1. (100)-oriented gamma-CuTi-type AgZr surface, t_film = 6.9 Å: PBEsol mean nearest-neighbour (NN) spacing 2.847 Å, z_max − z_min of the slab's atomic positions 5.186 Å, minimum atomic pair distance r_min 2.836 Å
2. (11-20)-oriented Cd2SeTe surface in R3m, t_film = 4.5 Å: PBEsol mean nearest-neighbour (NN) spacing 2.618 Å, z_max − z_min of the slab's atomic positions 2.978 Å, minimum atomic pair distance r_min 2.567 Å
3. (11-20)-oriented Pb3S2Se surface in P-3m1, t_film = 8.4 Å: PBEsol mean nearest-neighbour (NN) spacing 2.747 Å, z_max − z_min of the slab's atomic positions 6.334 Å, minimum atomic pair distance r_min 2.719 Å
4. (11-20)-oriented WC-type NNb surface, t_film = 5.9 Å: PBE mean nearest-neighbour (NN) spacing 2.115 Å, z_max − z_min of the slab's atomic positions 4.225 Å, minimum atomic pair distance r_min 2.055 Å